Computed values

ordered Hg0.5Cd0.5Se (space group P3m1, #156), positive charge carriers (holes)
functional: HSE06 with spin–orbit coupling
maximum power factor divided by relaxation time at room temperature: 5.0 ×10¹⁰ W/(m K² s)
maximum power factor divided by relaxation time at 600 K: 15 ×10¹⁰ W/(m K² s)
maximum power factor divided by relaxation time at 900 K: 32 ×10¹⁰ W/(m K² s)

LaAgTeS (space group R-3m, #166), conduction electrons
functional: HSE06 with spin–orbit coupling
maximum power factor divided by relaxation time at room temperature: 13 ×10¹⁰ W/(m K² s)
maximum power factor divided by relaxation time at 600 K: 32 ×10¹⁰ W/(m K² s)
maximum power factor divided by relaxation time at 900 K: 48 ×10¹⁰ W/(m K² s)